DFT results

HSE06+D3 gives GeSi11C12 in #156 a formation energy of -0.29 eV per atom.

r²SCAN gives Cu2AuO4 in #12 a density of 8.06 g/cm³, a cohesive energy of 3.72 eV/atom and a states at Fermi level of 0.323 per eV per atom.

r²SCAN predicts that Y2RuO6 in #14 has a theoretical band gap of 0.12 eV.

r²SCAN predicts that the (110) surface of Ni3GeN in Pm-3m (no spin) (remark: perhaps lowered by a distortion) has a surface energy of 0.72 J/m².